compound & space group & functional & result \\
\hline
KLu(C$_{2}$O$_{4}$)$_{2}$·4H$_{2}$O & I4$_{1}$/a & r2SCAN+rVV10 & elastic constant C$_{16}$ 3.7 GPa \\
Ca$_{2}$Co$_{2}$RhIr$_{2}$B$_{4}$ & Fmmm & DFT-r2SCAN & interband part of Im ε(ω) at a photon energy of 0.5 eV 24; interband part of Im ε(ω) at a photon energy of 0.75 eV 24; interband part of Im ε(ω) at a photon energy of 1 eV 26; interband part of Im ε(ω) at a photon energy of 1.25 eV 27; interband part of Im ε(ω) at a photon energy of 1.5 eV 22; interband part of Im ε(ω) at a photon energy of 2 eV 13 \\